{"formula": "ZrPbO4", "sg": "I4_1/a, tetragonal", "case": "(110) slab, 3.7 Å slab", "xc": "HSE06", "E_surf [J/m^2]": 0.9}
{"formula": "RuRhZnSn", "sg": "F-43m, cubic", "case": "neutral Sn on the Rh site, 32 atoms/cell", "xc": "PBEsol", "N(E) within ~0.4 eV of E_F [states/eV per atom]": 0.325}